{"formula": "Sc3In2Al2N7", "sg": "R3m", "xc": "DFT-HSE06", "formation energy from the elements [eV/atom]": -1.1}
{"formula": "Al2RhCuCo4", "sg": "Cmmm", "xc": "DFT-r2SCAN", "remark": "doubtful: it includes the strain energy of another functional's geometry", "formation energy from the elements [eV/atom]": -0.2}
{"formula": "Sn7Pd2Y3", "sg": "R-3m", "xc": "DFT-PBEsol", "formation energy from the elements [eV/atom]": -0.4}
{"formula": "Hg4SnSeTe4", "sg": "I4/mmm", "xc": "PET-MAD-S 1.6 (machine-learned potential)", "formation energy from the elements [eV/atom]": -0.1}
{"formula": "Zn4CdSe5", "sg": "I-4m2", "xc": "optB88-vdW", "remark": "doubtful: it includes the strain energy of another functional's geometry", "formation energy from the elements [eV/atom]": -0.7}
{"formula": "ZnTi2O", "sg": "Cmcm", "xc": "DFT-r2SCAN", "formation energy from the elements [eV/atom]": -1.5}
{"formula": "C2HgN2O2", "sg": "Cmce", "xc": "DFT (LDA)", "remark": "doubtful: it includes the strain energy of another functional's geometry", "formation energy from the elements [eV/atom]": 0.2, "experimental value": "formation enthalpy 64.5 kcal/mol (fulminate, single crystal)"}
{"formula": "YPb3Te4", "sg": "Cmmm", "xc": "rMS-RPBEl", "formation energy from the elements [eV/atom]": -0.6}
{"formula": "Hf3S4Te2", "sg": "P3m1", "xc": "PET-MAD-S 1.6 (machine-learned potential)", "remark": "doubtful: it includes the strain energy of another functional's geometry", "formation energy from the elements [eV/atom]": -1.5}
{"formula": "Ag3AuY2", "sg": "P4mm", "xc": "DFT-HSE06", "formation energy from the elements [eV/atom]": -0.5}
{"formula": "TiRh2Ge", "sg": "Fm-3m", "xc": "RPA@r2SCAN", "formation energy from the elements [eV/atom]": -0.7}
{"formula": "CuPt7", "sg": "Fm-3m", "xc": "SG4", "formation energy from the elements [eV/atom]": -0.1}
{"formula": "Ga2Ag3", "sg": "P-3m1", "xc": "DFT-r2SCAN", "formation energy from the elements [eV/atom]": 0.1}
{"formula": "SnTa2O6", "sg": "C2/m", "xc": "TM", "remark": "doubtful: it includes the strain energy of another functional's geometry", "formation energy from the elements [eV/atom]": -2.5}
{"formula": "Fe2TiScC", "sg": "P4/mmm", "xc": "OFR2", "formation energy from the elements [eV/atom]": -0.1}
{"formula": "Cr2WV2", "sg": "R-3m", "xc": "DFT-r2SCAN", "formation energy from the elements [eV/atom]": 0.1}
{"formula": "Ni4PtCoSi6", "sg": "Pmm2", "xc": "SevenNet-l3i5 (machine-learned potential)", "formation energy from the elements [eV/atom]": -0.5}
{"formula": "Sn3NiFe2", "sg": "Cmmm", "xc": "DFT (LDA)", "formation energy from the elements [eV/atom]": -0.2}
{"formula": "BiCu3S4", "sg": "P-43m", "xc": "TM", "remark": "doubtful: it includes the strain energy of another functional's geometry", "formation energy from the elements [eV/atom]": -0.2}
{"formula": "Lu2Co2O3Se2", "sg": "I4/mmm", "xc": "DFT-r2SCAN", "remark": "not the ground state; doubtful", "formation energy from the elements [eV/atom]": -2.1}
{"formula": "Hg2Mg2SSe3", "sg": "R3m", "xc": "WC", "remark": "doubtful: it includes the strain energy of another functional's geometry", "formation energy from the elements [eV/atom]": -0.8}
{"formula": "Co2MnCrZr2", "sg": "Cmcm", "xc": "PET-OMat-S (machine-learned potential)", "formation energy from the elements [eV/atom]": -0.2}
{"formula": "VZrHfTe6", "sg": "R3", "xc": "r2SCAN+D3(BJ)", "formation energy from the elements [eV/atom]": -0.8}
{"formula": "Zn4AgBa5", "sg": "P4/mmm", "xc": "GAM", "formation energy from the elements [eV/atom]": 0.0}
{"formula": "Ga2Co3B2", "sg": "Cmmm", "xc": "MACE-MPA-0 (machine-learned potential)", "formation energy from the elements [eV/atom]": -0.2}
{"formula": "Zn3Pt4Cd", "sg": "I4/mmm", "xc": "SCAN", "remark": "doubtful: it includes the strain energy of another functional's geometry", "formation energy from the elements [eV/atom]": -0.5}
{"formula": "WPtCu", "sg": "I4mm", "xc": "OFR2", "formation energy from the elements [eV/atom]": 0.1}
{"formula": "ZnTi2N MAX phase", "xc": "DFT-PBEsol", "formation energy from the elements [eV/atom]": -1.1}
{"formula": "CuAg2PS4", "sg": "Ama2", "xc": "DFT (LDA)", "remark": "doubtful: it includes the strain energy of another functional's geometry", "formation energy from the elements [eV/atom]": -0.2}
{"formula": "Al4NiPtCu2", "sg": "Fmm2", "xc": "DFT-HSE06", "remark": "doubtful: it includes the strain energy of another functional's geometry", "formation energy from the elements [eV/atom]": -0.6}
{"formula": "SnGa4Zn3Sr2", "sg": "P-4m2", "xc": "DFT-r2SCAN", "formation energy from the elements [eV/atom]": -0.4}
{"formula": "Al2CF2", "sg": "R-3m", "xc": "r2SCAN+D3(BJ)", "formation energy from the elements [eV/atom]": -1.9}